First-principles data

η-carbide-type Fe3W3N, isolated Ag solute atom | r2SCAN (remark: it replaces W; with a chemical potential of 0.0 eV for the replaced atom) | solution energy E_sol (elemental solute reference): 1.64 eV
Ti3P-type Nb3Si, isolated P solute atom | r2SCAN (remark: it replaces Si; with a chemical potential of -1.97 eV for the replaced atom) | solution energy E_sol (elemental solute reference): -3.04 eV
Pd3Te2 in #63, isolated W solute atom | r2SCAN (remark: it replaces Pd; with a chemical potential of -0.27 eV for the replaced atom) | solution energy E_sol (elemental solute reference): 1.73 eV
Cu in Fm-3m, dilute Hf solute | r2SCAN (remark: it replaces Cu) | solution energy E_sol (elemental solute reference): 0.52 eV | ΔH_sol at saturation: 1.32 eV | solute relaxation volume: 10.9 Å³ per solute atom | vacancy–solute binding energy at the most strongly binding neighbor site: 0.30 eV
orthorhombic SRO, isolated Y solute atom | r2SCAN (remark: it replaces Ru; with a chemical potential of -1.27 eV for the replaced atom) | solution energy E_sol (elemental solute reference): -7.60 eV
rock-salt zirconium mononitride in #225, dilute point defect Ti_Zr | r2SCAN (remark: with a chemical potential of -2.72 eV for the replaced atom) | solution energy E_sol (elemental solute reference): -2.32 eV
Zr3Zn3N in Fd-3m, dilute Ta solute | r2SCAN (remark: it replaces Zr; with a chemical potential of -0.71 eV for the replaced atom) | solution energy E_sol (elemental solute reference): 0.16 eV
NiCrP in #62, isolated Si solute atom | r2SCAN (remark: it replaces P; with a chemical potential of -1.84 eV for the replaced atom) | solution energy E_sol (elemental solute reference): -1.24 eV
V3GeC in #63, isolated As solute atom | r2SCAN (remark: it replaces Ge; with a chemical potential of -0.7 eV for the replaced atom) | solution energy E_sol (elemental solute reference): -1.01 eV
Ti4AlN3 MAX phase, isolated Si solute atom | r2SCAN (remark: it replaces Al; with a chemical potential of -0.69 eV for the replaced atom) | solution energy E_sol (elemental solute reference): -0.61 eV
Mn12Tm in #119, isolated Cu solute atom | r2SCAN (remark: it replaces Mn; with a chemical potential of 0.0 eV for the replaced atom) | solution energy E_sol (elemental solute reference): -0.22 eV
Ga8Co2Mn in #65, isolated Au solute atom | r2SCAN (remark: it replaces Ga; with a chemical potential of -0.08 eV for the replaced atom) | solution energy E_sol (elemental solute reference): -0.06 eV
Zn3Hf3N in #227, isolated Cu solute atom | r2SCAN (remark: it replaces Zn; with a chemical potential of -0.34 eV for the replaced atom) | solution energy E_sol (elemental solute reference): -0.21 eV
TaTi7C8 in #225, isolated Zr solute atom | r2SCAN (remark: it replaces Ta; with a chemical potential of -1.95 eV for the replaced atom) | solution energy E_sol (elemental solute reference): -1.44 eV
yuanjiangite (SnAu), isolated Sc solute atom | r2SCAN (remark: it replaces Sn; with a chemical potential of -0.26 eV for the replaced atom) | solution energy E_sol (elemental solute reference): -1.51 eV
rhodium metal, isolated Sc solute atom | r2SCAN (remark: it replaces Rh) | solution energy E_sol (elemental solute reference): -2.27 eV | ΔH_sol at saturation: 0.65 eV | solute relaxation volume: 4.0 Å³ per solute atom | vacancy–solute binding energy at the most strongly binding neighbor site: 0.00 eV